{"compound": "Al3Ga2Ta", "space_group": "P-4m2", "method": "r2SCAN", "remark": "doubtful", "frequency of the lowest Γ-point optical mode (negative values denote imaginary frequencies) [cm⁻¹]": 100.6}
{"compound": "CuMnAu4", "space_group": "P2/m", "method": "BEEF-vdW", "remark": "doubtful: the cell and its end members may not have kept one structure", "enthalpy of mixing ΔH_mix from the I4/mmm end members Au2Cu and Au2Mn [meV per atom]": 19.65}
{"compound": "Mg4NaAs3", "space_group": "R-3m", "method": "HSE06", "theoretical energy band gap [eV]": 1.6}
{"compound": "HfTiSi", "space_group": "Ima2", "method": "BEEF-vdW", "electronic density of states near the Fermi level (within about 0.2 eV) [states/eV per atom]": 0.487}
{"compound": "TlKRb2I4", "space_group": "P2/m", "method": "SevenNet-0+D3(BJ) (machine-learned potential)", "frequency of the lowest Γ-point optical mode (negative values denote imaginary frequencies) [cm⁻¹]": 10.59}
{"compound": "VTi", "space_group": "Imma", "method": "PBEsol", "volume [Å³/atom]": 15}
{"compound": "ZrAuGa2", "space_group": "P4/mmm", "method": "PBEsol", "heat of formation [eV per atom]": -0.6}
{"compound": "Pd2Lu2Ge", "space_group": "Immm", "method": "r2SCAN", "D_calc [g cm⁻³]": 10.82, "mean NN distance [angstrom]": 2.700, "a [angstrom]": 4.330, "b-axis lattice constant [angstrom]": 5.528, "lattice parameter c [angstrom]": 8.146, "average of the 15 shortest interatomic distances from the Lu site [angstrom]": 3.223}